polar o-HfO2 co-doped with cation-site Y (3.12%) and anion-site F (1.56%) (mechanically free, single Hf31YO63F SQS, monodomain, long axis as 1, polarization as 3, sign of P taken from the fluorite reference) was studied in LDA (remark: not checked against measurements), where its piezoelectric tensor component e33 equals -1.44 C/m2, its piezoelectric tensor component e31 equals -1.24 C/m2, its piezoelectric tensor component e32 equals -1.34 C/m2, its piezoelectric tensor component e15 equals -0.16 C/m2 and its piezoelectric tensor component e24 equals 0.70 C/m2.
a-In-Al-Zn-O (In:Al:Zn = 3:1:2) containing an H_i defect (number of atoms: 154, sample index: 2) was studied in HSE06 (relaxed in HSE06) + transition-state theory with r2SCAN prefactors (remark: a learned potential made the glass; the activation energy is too high, to judge by measurements on In-Ga-Zn oxides), where its log₁₀ Dq (cm² s⁻¹), q = +1, at 100 °C equals -19.2, its log₁₀ Dq (cm² s⁻¹), q = +1, at 200 °C equals -15.3, its log₁₀ Dq (cm² s⁻¹), q = +1, at 300 °C equals -12.8 and its log₁₀ Dq (cm² s⁻¹), q = +1, at 400 °C equals -11.1.
Within LAK on r2SCAN geometries, a Ga atom (bonded to 4 O; 2.57 Å from the defect) at interstitial H (charge +1; as a hydroxyl; nearest metals Ga at 2.4 Å, Ga at 2.4 Å, Ga at 2.5 Å, Ga at 2.5 Å and Ga at 2.6 Å) in amorphous Ga2O3 (a-Ga2O3) (remark: such values missed their lab check; a learned potential made the glass) is found to have a ⁷¹Ga NMR quadrupolar coupling parameter C_Q of 13.4 MHz.
the surface reaction Al(CH3CH(CH2)CH3)Cl2(ads) → AlCl2(ads) + CH3CH(CH2)CH3(ads) on the Al termination of NiAl(100) was studied in rev-vdW-DF2 (remark: this method puts whole depositions too far uphill), where its energy of reaction with all species adsorbed separately equals 0.09 eV.
Within r²SCAN, BAs (F-43m) with 3.12% of the As atoms replaced by C (1.1×10²¹ cm⁻³) (periodically doped with neutral impurities, r2SCAN cell parameters from before doping, excluding SOC) (remark: not checked against measurements) is found to have a rigid-band EV − EF of the undoped host at the same hole density of 0.391 eV and an electronic density of states at EF from the undoped band structure, held rigid with the same number of valence band holes of 4.7e+21 per eV per cm³.
theta-phase CuAl2, (112)[1-10] symmetric tilt GB, Zr on Cu site (most compressed Cu substitutional site, solute coverage 1/0.83 nm⁻²) was studied in r²SCAN (remark: not checked against measurements), where its solute segregation energy, referenced to a substitutional site in bulk CuAl2 (negative values favour segregation) equals -1.00 eV.
Within transition-state theory with Eckart tunneling on PBE0-D3(BJ)//ωB97X-D3(BJ), the gas-phase addition W((CH3)3CN)2(N(CH3)2)2 + SiH2Cl2 → W(SiH2ClNC(CH3)3)((CH3)3CN)(N(CH3)2)2Cl (remark: not checked against measurements; may be far slower at low pressure) is found to have a log10(k∞/cm³ molecule⁻¹ s⁻¹) at 100 °C of -21.2, a log10(k∞/cm³ molecule⁻¹ s⁻¹) at 200 °C of -20.3, a log10(k∞/cm³ molecule⁻¹ s⁻¹) at 300 °C of -19.6 and a log10(k∞/cm³ molecule⁻¹ s⁻¹) at 400 °C of -19.1.
The band of the rock of NH2 bonded to N (mixed with the bend of NH bonded to Mo and N; wag of NH2 bonded to two Si; one mode per cell) at the reacting site after the step N-MoF5* + N2H4 → N-MoF4(NHNH2)* + HF (earlier: MoF6 binds at N-H and loses F as HF; one surface proton had also moved) on β-Si3N4(0001) with 6.0 NH2/nm² and 6.0 NH/nm² (simulation cell of 1.5 nm²) was studied in r2SCAN+rVV10 (remark: such values missed their lab check in r2SCAN+rVV10; the product may have lower forms), where its harm. freq. equals 1222 cm⁻¹ and its harmonic wavenumber with deuterium substituted for hydrogen equals 883 cm⁻¹.
the reaction Co(iPr-amd)2* → Co(iPr-amd)* + iPr-amd* on Co/Si-terminated CoSi(100) precovered with 14.1 Si per nm² (1.56 nm² cell, iPr-amd: N,N'-diisopropylacetamidinate) was studied in harmonic transition-state theory on optB88-vdW//rev-vdW-DF2 (remark: the same calculation in rev-vdW-DF2 missed its lab check on clean surfaces' barriers; the barrier may be far too high, as the path may not begin at the reactant's lowest pose; the path may rise further; only an estimate, as no saddle converged; may be too fast, as any rise to the separated fragments isn't counted), where its log10(kf/s⁻¹) at 200 °C equals 6.5, its log10(kf/s⁻¹) at 300 °C equals 7.6, its log10(kf/s⁻¹) at 400 °C equals 8.4 and its log10 of the reactive sticking coefficient at 300 °C equals 0.0.
A C atom (bonded to 3 F and C; C-F 1.31 to 1.43 Å, C-C 1.54 Å) of intact adsorbed hexafluoroacetylacetone (enol) on pristine (001) facet of m-HfO2 (0.95 nm⁻² coverage) was studied in r2SCAN ΔSCF on r2SCAN+rVV10 geometries (remark: not checked against measurements; the surface is metastable, as it has a lower form; at best metastable, as a reacted form is lower; a bond of the surface opens; less sure, as electrons probably drifted into a level that the hole pulls down), where its C 1s binding energy shift relative to gas-phase Hhfac (C bonded to 3 F and C, at 1.34, 1.34, 1.34 and 1.52 Å from its heavy neighbors) equals -0.94 eV and its final-state (screening) part of the C 1s shift (relative to C bonded to 3 F and C in gaseous Hhfac, 1.34, 1.34, 1.34 and 1.52 Å from its heavy neighbours) equals -1.33 eV.
The reaction Si-H* + Sb(OEt)3 → Si-Sb(OEt)2* + EtOH (ligand exchange on a hydrogen-ended surface) on Si(100)-(2×1), with one H on each dimer atom (1.18 nm² cell) was studied in r2SCAN+rVV10, where its product-state bond length of the newly formed Sb–Si bond equals 2.62 Å.
Within B2GP-PLYP-D3(BJ)//ωB97X-D3(BJ), the gas-phase dissociative ionization e⁻ + SnCl3(SMe) → SnCl3 + SMe⁺ (rearranged) + 2 e⁻ (remark: not checked against measurements) is found to have an Eth (thermochemical, 0 K) of 10.65 eV.
Within DD-r2SCAN, Sn on La's site in hexagonal La2O3 (P-3m1) (net spin 1 μB at charge 0 and 0 μB at charge -1) (remark: one charge is never the lowest (negative U)) is found to have an ε(0/-) − Ev of 3.24 eV and an Ec − ε(0/-) of 2.79 eV.
An O atom (bonded to 2 Ga and 1 Zn; 2.82 Å from the defect) at interstitial H (charge -1; as a hydroxyl; nearest metals Zn at 2.4 Å, Zn at 2.5 Å, Ga at 2.6 Å, Ga at 2.8 Å and Zn at 3.0 Å) in amorphous Ga-Zn-O with Ga:Zn = 1:1 was studied in r²SCAN (remark: not checked against measurements; a learned potential made the glass; metals trap two of the electrons; includes a lasting rearrangement of the glass; without the cell's charged background, about 0.2 eV higher per unit of positive charge; with the core hole its sign may differ), where its O 1s binding energy shift in the initial-state approximation, relative to the O mean in the pristine film equals -0.35 eV and its O 1s binding energy shift without final-state effects, relative to the same atom in the absence of the defect equals -0.36 eV.
Within B3LYP-D4/C-PCM, the second transition state in the aqueous cleavage of the W-O bond of WO2(OH)-OWO2OH (a cluster model of WO3) by two HF (3 further explicit waters, etchant at 1 mol/L, its parts already together, a path on which the metal first binds the new group; at this point: H transfer) is found to have a r(W–O_leaving) of 2.001 Å and an imaginary frequency magnitude of 86 cm⁻¹.
Within HISS, Sc substituting for Ce in fluorite CeO2 (net magnetization 1 μB (q = 0), 0 μB (q = -1)) (remark: such values missed their lab check) is found to have a luminescence band width at 0 K for capture of an electron by the defect with charge 0 of 0.53 eV.